Simulation summary

Crystal & System & Functional & Remark & N 1s BE (vs. E_vac of the adsorbate-free surface, one-point calibration to experiment) [eV] & N 1s CLS relative to the substrate component [eV] & N 1s BE shift from the substrate line (initial-state part only) [eV] & Relaxation contribution to the N 1s chemical shift with respect to the substrate peak [eV] \\
\hline
β-Si3N4(0001) with 6.0 NH2 and 6.0 NH per nm² & surface N atom (bonded to Si, and to W of the adsorbate; accepting an H bond from N; 0.1 Å below the adsorbate-free surface's top heavy atom) beside the adsorbed product of the step N-H* + WF6 → N-WF5* + HF, coverage 0.67 per nm² & r2SCAN ΔSCF on r2SCAN+rVV10 geometries & its lab check passed, but had no case like this; the product may have lower forms & 400.39 & -0.03 & 0.12 & -0.15 \\